First-principles data

## Fe1 H2 Sn1 (space group Cmmm, #65)
PBE results
magnetization M: 0.51 Bohr magnetons per atom

## Co1 Ge1 Mg2 O4 (space group R3m, #160)
HSE06 results
magnetization M: 0.38 Bohr magnetons per atom

## Co2MnTi (space group Fm-3m), on the lattice of Co2MnGa
LDA (VWN) results
magnetization M: 1.20 Bohr magnetons per atom

## Co6 Fe1 Mn1 (space group Fm-3m, #225)
PBEsol results
magnetization M: 1.69 Bohr magnetons per atom

## MnSeO4 (space group Cmcm)
BLYP results
remark: not the ground state
magnetization M: 0.83 Bohr magnetons per atom

## Ge4 Mn1 Ta1 (space group C2/m, #12), +2.4% axial strain along [010] at fixed cross-section
PBEsol results
magnetization M: 0.21 Bohr magnetons per atom

## C2 Ru1 Ta1 (space group P4/mmm, #123)
PBE results
magnetization M: 0.11 Bohr magnetons per atom

## CsTiICl2 (space group P4/mmm), -2.25% uniaxial strain along [100]
LDA (VWN) results
magnetization M: 0.40 Bohr magnetons per atom

## CuCrS2 (copper chromium disulfide) (space group R-3m, #166)
r2SCAN results
magnetization M: 0.00 Bohr magnetons per atom

## BaMnAu2 (space group P4/mmm), +1% biaxial strain in the (110) plane
PBEsol results
magnetization M: 1.05 Bohr magnetons per atom

## LiNbO3-type InFeO3
LAK results
remark: not the ground state
magnetization M: 1.00 Bohr magnetons per atom

## VSnSe4 (space group P-3m1), spins ferromagnetic
LDA results
magnetization M: 0.18 Bohr magnetons per atom